Relaxed structures from a DFT study of an N vacancy near the interface of Al2SiO5 on GaN(0001)

They can include metastable forms and reference structures, such as a clean host or a free molecule. Learned potentials proposed many of the starting structures, and made any amorphous part.

A periodic cell (Al30Ga75H4N74O76Si15, charge -3), relaxed in HSE06:
274
Lattice="11.4785 0 0 -0.4415 11.47 0 0.5053 -0.5656 23.5528" pbc="T T T"
N 3.569 0.933 0.017
N 0.446 1.671 0.047
N 7.218 8.608 0.043
N 0.978 10.145 0.035
N 2.676 3.975 0.079
N 8.054 5.561 0.074
N 10.266 7.856 0.067
N 9.358 10.878 0.068
Ga 8.442 0.736 0.503
Ga 5.364 1.504 0.497
Ga 7.553 3.739 0.546
Ga 3.62 7.545 0.541
Ga 10.663 3.014 0.638
Ga 4.49 4.527 0.581
Ga 1.399 5.311 0.628
Ga 9.854 6.014 0.621
Ga 6.673 6.831 0.634
Ga 5.829 9.836 0.569
Ga 2.802 10.563 0.594
Ga 2.223 2.201 0.682
Ga 0.57 8.341 0.662
Ga 8.914 9.09 0.73
Ga -0.355 11.386 0.71
N 8.447 0.699 2.47
N 5.376 1.456 2.46
N 7.576 3.749 2.502
N 4.493 4.513 2.532
N 3.594 7.573 2.521
N 5.824 9.89 2.52
N 2.735 10.624 2.538
N 2.266 2.204 2.591
N 10.66 2.993 2.568
N 1.401 5.312 2.562
N 9.802 6.049 2.563
N 6.699 6.822 2.577
N 0.539 8.342 2.581
N 8.921 9.109 2.634
N -0.374 11.382 2.613
Ga 6.69 0.198 3.18
Ga 3.621 0.934 3.192
Ga 0.495 1.707 3.233
Ga 8.886 2.478 3.184
Ga 5.81 3.239 3.166
Ga 2.73 4.015 3.181
Ga 11.121 4.774 3.219
Ga 8.021 5.534 3.192
Ga 4.921 6.301 3.187
Ga 1.864 7.073 3.24
Ga 10.25 7.827 3.243
Ga 7.13 8.605 3.224
Ga 4.056 9.352 3.191
Ga 0.98 10.127 3.243
Ga 9.325 10.908 3.238
N 6.688 0.195 5.12
N 3.601 0.945 5.118
N 0.491 1.698 5.145
N 8.896 2.471 5.121
N 5.809 3.244 5.101
N 2.725 4.02 5.104
N 11.12 4.764 5.145
N 8.022 5.536 5.131
N 4.921 6.31 5.127
N 4.046 9.367 5.132
N 1.847 7.076 5.165
N 10.239 7.838 5.171
N 7.126 8.61 5.16
N 0.957 10.132 5.166
N 9.33 10.902 5.166
Ga 11.548 -0.076 5.846
Ga 8.445 0.701 5.818
Ga 5.349 1.471 5.797
Ga 2.267 2.236 5.762
Ga 10.666 2.977 5.804
Ga 7.569 3.743 5.78
Ga 4.485 4.519 5.782
Ga 1.414 5.279 5.803
Ga 9.796 6.04 5.787
Ga 6.683 6.813 5.787
Ga 3.616 7.59 5.82
Ga 0.534 8.353 5.84
Ga 8.898 9.112 5.817
Ga 5.794 9.888 5.819
Ga 2.724 10.643 5.841
N 2.214 2.274 7.641
N 5.329 1.488 7.707
N 10.668 2.976 7.731
N 7.582 3.743 7.709
N 4.486 4.525 7.705
N 1.41 5.289 7.723
N 9.807 6.038 7.711
N 6.683 6.815 7.72
N 3.617 7.59 7.749
N 11.534 -0.091 7.778
N 8.449 0.696 7.75
N 0.535 8.35 7.764
N 8.897 9.104 7.753
N 5.785 9.896 7.758
N 2.703 10.638 7.762
Ga 8.027 5.538 8.318
Ga 6.641 0.245 8.388
Ga 0.54 1.703 8.439
Ga 8.916 2.481 8.392
Ga 5.793 3.249 8.39
Ga 2.724 3.981 8.415
Ga 11.141 4.752 8.36
Ga 4.91 6.289 8.41
Ga 1.861 7.055 8.405
Ga 10.247 7.827 8.371
Ga 7.112 8.607 8.384
Ga 9.323 10.888 8.446
Ga 3.502 1.021 8.513
Ga 4.005 9.38 8.468
Ga 0.964 10.14 8.504
N 8.073 5.571 10.234
N 6.634 0.294 10.304
N 8.954 2.497 10.337
N 5.886 3.346 10.307
N 2.764 3.988 10.311
N 11.165 4.733 10.304
N 4.928 6.283 10.348
N 1.868 7.021 10.33
N 10.244 7.776 10.295
N 7.094 8.597 10.315
N 0.513 1.631 10.351
N 4.013 9.334 10.412
N 0.844 10.039 10.447
N 9.255 10.858 10.412
Ga 9.832 6.007 10.845
Ga 2.838 1.537 10.862
Ga 10.767 2.946 10.949
Ga 7.628 3.813 10.863
Ga 1.478 5.206 10.931
Ga 6.695 6.787 10.874
Ga 0.527 8.256 10.933
Ga 5.775 9.943 10.912
Ga 11.495 -0.087 11.008
Ga 8.398 0.731 10.97
Ga 4.462 4.481 10.984
Ga 8.874 9.023 10.994
Ga 5.305 1.589 11.082
Ga 3.614 7.531 11.104
Ga 2.723 10.606 11.343
H 9.015 8.653 12.485
O 6.109 10.383 12.614
O 2.272 2.166 12.703
O 7.713 3.87 12.72
O 9.836 5.713 12.716
O 6.866 6.416 12.667
O 0.936 8.152 12.768
O 11.161 0.341 12.905
O 8.467 1.107 12.857
O 11.091 3.144 12.886
O 4.209 4.17 12.877
O 1.196 5.433 12.85
O 3.584 7.003 12.871
O 5.692 1.917 12.984
O 3.385 9.924 13.057
Al 0.71 1.789 13.417
Al 3.94 2.178 13.446
Al 7.304 2.322 13.483
Al 11.164 4.811 13.458
Al 8.236 5.475 13.492
Al 2.157 6.638 13.746
Al 9.611 0.179 13.87
O 8.201 10.106 14.046
Si 6.509 10.086 14.098
Si 0.579 8.802 14.195
Al 6.345 7.031 14.252
Si 4.283 4.731 14.396
Si 2.937 10.657 14.38
O 3.586 0.762 14.465
O 1.341 10.188 14.515
O 8.126 7.04 14.616
O 5.994 8.651 14.607
O 10.53 8.813 14.564
O 5.542 5.597 14.839
Al 8.847 8.625 14.848
O 8.737 4.542 14.911
O 0.839 1.746 15.119
O 4.103 3.201 15.074
O 2.954 5.467 15.086
O 1.211 7.525 15.084
O 6.545 -0.317 15.21
O 7.414 2.339 15.183
O 11.196 5.26 15.262
O 9.85 0.667 15.493
O 3.589 10.262 15.911
Si 9.778 4.784 16.027
Al 0.127 6.779 16.401
O 8.601 9.156 16.449
Al 1.09 0.86 16.503
Al 5.622 -0.399 16.643
Si 6.762 2.415 16.59
Al 3.731 2.389 16.654
O 5.38 1.512 16.8
O 10.091 3.379 16.857
Al 2.752 5.021 16.904
O 0.799 10.635 16.941
Al 9.511 1.38 16.963
O 1.718 3.544 16.984
O 9.721 6.123 16.982
O 2.74 1.019 17.209
O 6.627 3.864 17.231
O 1.478 6.192 17.405
O 11.208 8.168 17.404
Al 2.674 10.676 17.4
O 7.825 1.596 17.595
Al 11.688 3.252 17.71
O 4.014 3.875 17.685
O 3.903 6.629 17.695
O 6.714 6.777 17.768
Si 8.154 9.68 17.848
O 6.541 10.113 17.797
O 11.31 1.402 17.872
Si 0.425 9.442 17.985
O 9.381 -0.319 18.241
Al 8.442 6.744 18.22
O 2.053 9.072 18.208
O 4.225 10.852 18.247
Al 2.417 7.326 18.43
Si 5.315 6.898 18.533
Al 5.546 4.074 18.57
O 8.452 8.433 18.855
Al 10.762 0.15 19.224
O 11.302 4.106 19.177
Al 5.441 10.064 19.226
O 11.26 10.197 19.226
O 8.826 5.327 19.285
O 4.966 8.305 19.295
Al 7.535 1.734 19.416
O 9.151 2.568 19.509
O 5.356 5.569 19.545
O 6.181 2.818 19.64
Si 9.754 4.11 19.68
O 7.095 0.086 19.996
O 2.059 6.967 20.038
O 10.681 0.91 20.883
O 5.339 10.023 21.084
O 1.74 -0.363 21.308
O 1.407 2.576 21.308
O 10.117 3.842 21.308
O 2.306 4.736 21.306
O 9.381 7.304 21.316
O 6.34 7.487 21.348
O 7.643 1.991 21.353
O 4.588 2.634 21.407
O 2.91 9.045 21.362
O 8.02 9.841 21.357
Al 9.424 2.16 21.517
Si 6.22 2.944 21.515
O 6.677 4.485 21.497
Al 5.644 5.873 21.511
O 0.287 6.046 21.475
Si 2.392 6.367 21.488
O 4.031 6.682 21.494
Al 4.592 8.435 21.524
O 0.219 8.657 21.459
Si 6.743 10.795 21.492
Al 0.45 4.246 21.581
Al 7.914 8.128 21.702
Al 0.816 0.998 21.751
Al 3.031 3.22 21.795
Si 1.507 9.599 21.821
Si 10.865 7.327 21.872
H 4.024 0.365 22.552
H 8.521 5.011 22.61
H 9.856 10.232 22.605
N 7.162 -0.335 23.252
N 9.449 1.939 23.413
N 6.292 2.7 23.408
N 2.297 6.537 23.359
N 11.675 4.183 23.509
N 5.454 5.726 23.521
N 4.613 8.745 23.485

A periodic cell (Al30Ga75H4N74O76Si15, charge -2, net moment 1 μB), relaxed in HSE06:
274
Lattice="11.4785 0 0 -0.4415 11.47 0 0.5053 -0.5656 23.5528" pbc="T T T"
N 3.579 0.937 0.024
N 0.989 10.149 0.038
N 0.457 1.674 0.052
N 2.687 3.978 0.085
N 8.065 5.564 0.075
N 10.275 7.859 0.067
N 7.227 8.614 0.051
N 9.37 10.881 0.073
Ga 8.449 0.737 0.503
Ga 5.377 1.507 0.496
Ga 7.563 3.743 0.548
Ga 10.673 3.016 0.642
Ga 4.502 4.53 0.582
Ga 1.409 5.314 0.631
Ga 9.863 6.019 0.623
Ga 6.686 6.835 0.637
Ga 3.63 7.549 0.551
Ga 5.84 9.846 0.577
Ga 2.811 10.57 0.601
Ga 2.234 2.204 0.688
Ga 0.579 8.347 0.664
Ga 8.926 9.094 0.733
Ga -0.343 11.389 0.716
N 8.457 0.701 2.478
N 5.386 1.46 2.468
N 7.583 3.754 2.509
N 4.505 4.516 2.541
N 3.608 7.579 2.535
N 5.835 9.894 2.533
N 2.277 2.209 2.604
N 10.669 2.998 2.577
N 1.412 5.319 2.57
N 9.812 6.056 2.57
N 6.712 6.823 2.584
N 0.553 8.351 2.589
N 8.936 9.111 2.641
N 2.748 10.631 2.551
N -0.358 11.385 2.624
Ga 6.7 0.203 3.181
Ga 3.634 0.939 3.196
Ga 0.504 1.713 3.233
Ga 8.893 2.481 3.178
Ga 5.82 3.239 3.17
Ga 2.741 4.022 3.179
Ga 11.13 4.782 3.215
Ga 8.033 5.535 3.193
Ga 4.935 6.303 3.186
Ga 1.875 7.082 3.242
Ga 10.267 7.831 3.244
Ga 7.145 8.606 3.22
Ga 4.068 9.359 3.199
Ga 9.339 10.911 3.234
Ga 0.998 10.133 3.251
N 6.699 0.198 5.138
N 3.61 0.954 5.137
N 8.899 2.476 5.126
N 5.814 3.237 5.121
N 2.734 4.032 5.117
N 8.036 5.531 5.146
N 4.936 6.308 5.137
N 0.498 1.706 5.158
N 11.13 4.776 5.152
N 1.862 7.09 5.178
N 10.267 7.844 5.184
N 7.149 8.604 5.165
N 4.057 9.376 5.157
N 0.99 10.144 5.192
N 9.352 10.902 5.171
Ga 2.274 2.248 5.744
Ga 11.565 -0.076 5.837
Ga 8.465 0.701 5.801
Ga 5.357 1.465 5.806
Ga 10.664 2.992 5.78
Ga 7.572 3.741 5.784
Ga 4.499 4.52 5.777
Ga 1.42 5.298 5.789
Ga 9.807 6.052 5.788
Ga 6.7 6.809 5.78
Ga 3.635 7.591 5.814
Ga 8.92 9.111 5.808
Ga 5.819 9.879 5.807
Ga 0.555 8.37 5.851
Ga 2.751 10.66 5.867
N 2.206 2.3 7.645
N 8.477 0.691 7.744
N 5.322 1.455 7.747
N 10.652 3.001 7.721
N 7.561 3.728 7.734
N 4.494 4.512 7.722
N 1.412 5.321 7.727
N 9.816 6.056 7.728
N 6.699 6.798 7.724
N 11.565 -0.088 7.793
N 3.644 7.587 7.755
N 0.575 8.394 7.8
N 8.933 9.1 7.755
N 5.826 9.868 7.753
N 2.76 10.684 7.833
Ga 11.141 4.772 8.348
Ga 8.039 5.523 8.316
Ga 6.683 0.207 8.357
Ga 0.492 1.722 8.356
Ga 8.909 2.478 8.378
Ga 5.78 3.213 8.412
Ga 2.721 4.034 8.357
Ga 4.936 6.279 8.403
Ga 1.887 7.084 8.403
Ga 10.286 7.841 8.381
Ga 7.159 8.579 8.364
Ga 9.348 10.878 8.429
Ga 3.503 1.072 8.511
Ga 4.065 9.36 8.466
Ga 1.023 10.18 8.534
N 8.076 5.496 10.241
N 6.757 0.174 10.266
N 0.487 1.69 10.315
N 8.948 2.48 10.335
N 2.721 4.012 10.317
N 11.168 4.752 10.297
N 1.915 7.049 10.336
N 10.352 7.804 10.32
N 7.201 8.515 10.303
N 5.766 3.122 10.356
N 4.959 6.195 10.354
N 4.151 9.227 10.409
N 9.342 10.845 10.408
N 1.087 10.207 10.542
Ga 2.401 2.082 10.616
Ga 9.837 6.025 10.846
Ga 10.715 2.995 10.95
Ga 7.55 3.732 10.853
Ga 1.439 5.283 10.944
Ga 6.728 6.732 10.873
Ga 5.923 9.832 10.887
Ga 11.543 -0.072 11.019
Ga 8.463 0.704 10.957
Ga 4.483 4.425 11.009
Ga 0.646 8.36 10.957
Ga 8.956 9.005 11
Ga 5.288 1.179 11.086
Ga 3.673 7.471 11.116
Ga 3.132 10.634 11.356
H 9.032 8.664 12.499
O 2.311 1.991 12.561
O 6.058 10.355 12.601
O 7.61 3.821 12.708
O 9.812 5.658 12.701
O 6.86 6.385 12.667
O 8.404 1.085 12.842
O 0.976 8.135 12.79
O 11.132 0.356 12.889
O 5.54 1.825 12.885
O 11.151 3.139 12.862
O 4.134 4.102 12.893
O 1.19 5.434 12.855
O 3.596 6.959 12.884
O 3.376 9.944 13.092
Al 0.712 1.754 13.403
Al 7.176 2.262 13.433
Al 3.884 2.169 13.532
Al 11.157 4.805 13.472
Al 8.211 5.418 13.486
Al 2.145 6.653 13.757
Al 9.565 0.183 13.872
O 8.166 10.103 14.03
Si 6.474 10.068 14.091
Si 0.557 8.787 14.207
Al 6.342 7.001 14.256
Si 4.245 4.72 14.406
Si 2.895 10.649 14.423
O 3.504 0.756 14.492
O 10.499 8.803 14.513
O 1.305 10.181 14.507
O 8.119 7.007 14.617
O 5.986 8.623 14.596
O 5.531 5.556 14.812
Al 8.821 8.609 14.834
O 8.761 4.481 14.878
O 0.894 1.73 15.09
O 7.231 2.35 15.118
O 4.047 3.192 15.098
O 2.939 5.476 15.096
O 1.185 7.518 15.1
O 6.478 -0.328 15.183
O 11.202 5.241 15.259
O 9.827 0.717 15.472
O 3.554 10.253 15.927
Si 9.778 4.758 16.017
Al 0.108 6.757 16.425
O 8.599 9.197 16.416
Al 1.073 0.834 16.494
Si 6.701 2.421 16.578
Al 5.6 -0.38 16.657
Al 3.641 2.425 16.73
O 5.32 1.522 16.818
O 10.112 3.365 16.84
Al 2.773 5.051 16.937
O 0.776 10.61 16.926
Al 9.499 1.352 16.99
O 1.77 3.516 16.975
O 9.711 6.11 16.953
O 2.702 1.001 17.242
O 6.614 3.874 17.216
O 1.467 6.183 17.424
O 11.183 8.156 17.402
Al 2.654 10.668 17.434
O 7.792 1.597 17.548
Al 11.712 3.239 17.691
O 4.018 3.904 17.718
O 3.89 6.626 17.69
O 6.711 6.771 17.739
O 11.318 1.392 17.849
Si 8.144 9.691 17.824
O 6.534 10.134 17.777
Si 0.399 9.43 17.986
O 9.379 -0.294 18.213
Al 8.436 6.735 18.213
O 2.028 9.068 18.219
O 4.215 10.848 18.253
Al 2.411 7.329 18.448
Si 5.318 6.903 18.52
Al 5.564 4.09 18.581
O 8.447 8.438 18.816
O 11.313 4.104 19.139
Al 10.758 0.156 19.23
Al 5.445 10.067 19.225
O 11.232 10.19 19.22
O 8.836 5.315 19.263
O 4.974 8.313 19.261
Al 7.538 1.738 19.4
O 9.164 2.553 19.45
O 5.369 5.588 19.542
O 6.191 2.824 19.632
Si 9.768 4.094 19.651
O 7.099 0.089 19.983
O 2.062 6.966 20.052
O 10.687 0.914 20.879
O 5.348 10.023 21.078
O 1.737 -0.366 21.299
O 7.661 2.005 21.334
O 1.415 2.579 21.309
O 10.13 3.824 21.278
O 2.314 4.739 21.315
O 9.385 7.316 21.31
O 8.028 9.846 21.345
O 4.6 2.641 21.403
O 6.344 7.501 21.35
O 2.921 9.053 21.364
Al 9.436 2.154 21.527
Si 6.232 2.951 21.515
O 6.684 4.493 21.491
Al 5.655 5.885 21.519
O 0.277 6.037 21.472
Si 2.409 6.369 21.5
O 4.043 6.691 21.496
O 0.232 8.653 21.459
Si 6.751 10.8 21.485
Al 0.458 4.246 21.593
Al 4.6 8.446 21.55
Al 7.92 8.137 21.713
Al 0.826 1.001 21.754
Al 3.042 3.221 21.8
Si 1.515 9.601 21.823
Si 10.868 7.326 21.87
H 4.033 0.369 22.558
H 8.531 5.015 22.61
H 9.873 10.236 22.609
N 7.17 -0.33 23.246
N 9.459 1.942 23.417
N 6.305 2.704 23.405
N 2.306 6.541 23.364
N 11.682 4.185 23.515
N 5.465 5.731 23.527
N 4.622 8.75 23.498

A periodic cell (Al30Ga75H4N74O76Si15, charge -2, net moment 1 μB), relaxed in HSE06:
274
Lattice="11.4785 0 0 -0.4415 11.47 0 0.5053 -0.5656 23.5528" pbc="T T T"
N 3.571 0.938 0.024
N 0.981 10.15 0.039
N 0.449 1.675 0.052
N 2.679 3.979 0.084
N 8.056 5.565 0.077
N 10.269 7.86 0.069
N 7.22 8.614 0.051
N 9.361 10.882 0.074
Ga 8.443 0.739 0.506
Ga 5.367 1.508 0.5
Ga 7.554 3.744 0.548
Ga 3.623 7.55 0.546
Ga 10.665 3.018 0.639
Ga 4.494 4.531 0.582
Ga 1.4 5.315 0.627
Ga 9.856 6.019 0.62
Ga 6.677 6.836 0.636
Ga 5.831 9.843 0.575
Ga 2.804 10.569 0.598
Ga 2.226 2.205 0.686
Ga 0.572 8.347 0.663
Ga 8.918 9.094 0.731
Ga -0.351 11.39 0.713
N 8.448 0.702 2.477
N 5.377 1.46 2.468
N 7.575 3.754 2.507
N 4.496 4.517 2.539
N 3.599 7.579 2.53
N 5.827 9.895 2.53
N 2.739 10.631 2.546
N 2.269 2.209 2.599
N 10.661 2.999 2.573
N 1.403 5.319 2.566
N 9.804 6.055 2.567
N 6.702 6.824 2.583
N 0.544 8.351 2.587
N 8.926 9.112 2.639
N -0.368 11.386 2.62
Ga 6.691 0.203 3.183
Ga 3.624 0.939 3.195
Ga 0.495 1.713 3.23
Ga 8.886 2.483 3.178
Ga 5.811 3.241 3.17
Ga 2.732 4.023 3.178
Ga 11.122 4.782 3.214
Ga 8.024 5.537 3.191
Ga 4.925 6.305 3.185
Ga 1.866 7.081 3.24
Ga 10.257 7.832 3.242
Ga 7.135 8.608 3.22
Ga 4.058 9.359 3.197
Ga 0.988 10.133 3.248
Ga 9.329 10.911 3.233
N 6.687 0.2 5.133
N 3.6 0.953 5.13
N 0.488 1.706 5.149
N 8.892 2.478 5.12
N 5.805 3.24 5.114
N 2.725 4.032 5.109
N 11.122 4.775 5.147
N 8.025 5.534 5.138
N 4.926 6.311 5.132
N 4.047 9.377 5.148
N 1.852 7.088 5.172
N 10.252 7.845 5.176
N 7.136 8.609 5.161
N 0.975 10.143 5.182
N 9.337 10.904 5.165
Ga 2.264 2.247 5.744
Ga 11.552 -0.073 5.835
Ga 8.452 0.704 5.804
Ga 5.345 1.469 5.808
Ga 10.658 2.991 5.785
Ga 7.564 3.744 5.781
Ga 4.488 4.523 5.777
Ga 1.412 5.294 5.792
Ga 9.797 6.051 5.786
Ga 6.689 6.813 5.781
Ga 3.623 7.594 5.817
Ga 0.542 8.366 5.846
Ga 8.907 9.114 5.808
Ga 5.805 9.883 5.811
Ga 2.736 10.658 5.864
N 2.198 2.297 7.635
N 8.461 0.696 7.739
N 5.31 1.465 7.739
N 10.648 2.997 7.719
N 7.56 3.734 7.721
N 4.484 4.519 7.714
N 1.406 5.314 7.724
N 9.807 6.052 7.717
N 6.689 6.804 7.719
N 8.917 9.103 7.749
N 11.545 -0.084 7.778
N 3.63 7.591 7.752
N 0.557 8.381 7.782
N 5.808 9.877 7.751
N 2.737 10.672 7.815
Ga 8.03 5.529 8.316
Ga 6.665 0.219 8.365
Ga 0.495 1.718 8.371
Ga 8.902 2.481 8.381
Ga 5.778 3.226 8.409
Ga 2.715 4.021 8.366
Ga 11.134 4.769 8.35
Ga 4.922 6.285 8.405
Ga 1.873 7.08 8.403
Ga 10.269 7.838 8.377
Ga 7.14 8.588 8.369
Ga 9.332 10.884 8.431
Ga 3.485 1.056 8.52
Ga 4.042 9.369 8.476
Ga 0.993 10.17 8.53
N 8.073 5.521 10.235
N 6.721 0.207 10.27
N 0.493 1.681 10.322
N 8.945 2.488 10.333
N 5.806 3.2 10.34
N 2.725 3.985 10.315
N 11.164 4.747 10.295
N 1.898 7.037 10.332
N 10.312 7.791 10.309
N 7.17 8.538 10.302
N 4.942 6.22 10.35
N 4.119 9.258 10.414
N 9.306 10.855 10.401
N 0.98 10.149 10.499
Ga 2.457 2.009 10.639
Ga 9.831 6.021 10.845
Ga 7.569 3.762 10.857
Ga 1.444 5.261 10.941
Ga 6.714 6.748 10.87
Ga 0.604 8.332 10.948
Ga 5.885 9.865 10.893
Ga 11.52 -0.081 11.01
Ga 8.436 0.714 10.96
Ga 10.721 2.985 10.95
Ga 4.478 4.441 11.003
Ga 8.931 9.014 10.994
Ga 5.267 1.293 11.071
Ga 3.652 7.496 11.113
Ga 3.064 10.673 11.389
H 9.035 8.684 12.494
O 2.304 2.026 12.584
O 6.1 10.362 12.601
O 7.641 3.836 12.713
O 9.819 5.672 12.703
O 6.862 6.394 12.663
O 8.424 1.094 12.846
O 0.965 8.133 12.782
O 11.138 0.352 12.889
O 5.584 1.854 12.915
O 11.139 3.138 12.866
O 4.145 4.115 12.885
O 1.189 5.428 12.852
O 3.591 6.958 12.874
O 3.42 9.911 13.117
Al 0.714 1.758 13.403
Al 7.211 2.279 13.447
Al 3.903 2.159 13.512
Al 11.155 4.805 13.472
Al 8.219 5.433 13.488
Al 2.146 6.648 13.749
Al 9.578 0.183 13.871
O 8.182 10.105 14.049
Si 6.488 10.072 14.095
Si 0.567 8.789 14.202
Al 6.341 7.008 14.251
Si 4.252 4.72 14.399
Si 2.919 10.639 14.424
O 3.526 0.75 14.489
O 10.512 8.801 14.531
O 1.324 10.178 14.51
O 8.12 7.013 14.615
O 5.992 8.63 14.6
O 5.533 5.563 14.812
Al 8.83 8.61 14.842
O 8.766 4.497 14.885
O 0.892 1.736 15.092
O 7.289 2.35 15.137
O 4.061 3.19 15.088
O 2.941 5.469 15.093
O 1.198 7.519 15.095
O 6.496 -0.326 15.193
O 11.202 5.252 15.263
O 9.839 0.712 15.476
O 3.568 10.258 15.942
Si 9.78 4.771 16.025
Al 0.117 6.77 16.415
O 8.6 9.171 16.434
Al 1.087 0.855 16.499
Si 6.726 2.422 16.583
Al 5.609 -0.387 16.658
Al 3.682 2.413 16.708
O 5.345 1.521 16.816
O 10.106 3.381 16.861
Al 2.76 5.04 16.926
O 0.787 10.63 16.936
Al 9.506 1.352 16.986
O 1.744 3.53 16.988
O 9.711 6.121 16.964
O 2.719 1.016 17.241
O 6.622 3.873 17.225
O 1.469 6.19 17.421
O 11.194 8.167 17.399
Al 2.663 10.68 17.438
O 7.807 1.6 17.566
Al 11.7 3.251 17.714
O 4.017 3.9 17.704
O 3.894 6.635 17.699
O 6.709 6.779 17.756
Si 8.147 9.686 17.834
O 6.536 10.128 17.786
O 11.314 1.4 17.861
Si 0.409 9.441 17.985
O 9.382 -0.301 18.218
Al 8.437 6.743 18.217
O 2.036 9.076 18.222
O 4.221 10.859 18.264
Al 2.41 7.332 18.445
Si 5.314 6.907 18.532
Al 5.558 4.089 18.578
O 8.447 8.441 18.839
Al 10.759 0.156 19.23
O 11.309 4.103 19.178
Al 5.446 10.072 19.232
O 11.241 10.194 19.224
O 8.831 5.324 19.274
O 4.971 8.315 19.287
Al 7.533 1.738 19.406
O 9.153 2.561 19.484
O 5.364 5.584 19.548
O 6.184 2.824 19.638
Si 9.756 4.104 19.671
O 7.101 0.087 19.99
O 2.057 6.97 20.051
O 10.681 0.914 20.884
O 5.344 10.03 21.089
O 1.736 -0.362 21.305
O 7.646 1.995 21.347
O 1.409 2.579 21.31
O 10.113 3.834 21.3
O 2.308 4.74 21.313
O 9.38 7.313 21.316
O 4.591 2.638 21.408
O 6.341 7.498 21.354
O 2.916 9.053 21.367
O 8.025 9.85 21.359
Al 9.424 2.158 21.523
Si 6.223 2.948 21.516
O 6.678 4.49 21.499
Al 5.649 5.882 21.515
O 0.276 6.043 21.475
Si 2.401 6.37 21.497
O 4.036 6.689 21.5
Al 4.596 8.444 21.537
O 0.224 8.657 21.462
Si 6.748 10.802 21.494
Al 0.449 4.248 21.579
Al 7.915 8.137 21.71
Al 0.818 1.002 21.754
Al 3.034 3.223 21.798
Si 1.509 9.602 21.823
Si 10.864 7.329 21.872
H 4.026 0.37 22.559
H 8.523 5.015 22.612
H 9.861 10.237 22.611
N 7.164 -0.33 23.256
N 9.449 1.942 23.418
N 6.295 2.704 23.411
N 2.3 6.541 23.365
N 11.675 4.186 23.511
N 5.457 5.731 23.527
N 4.615 8.751 23.495
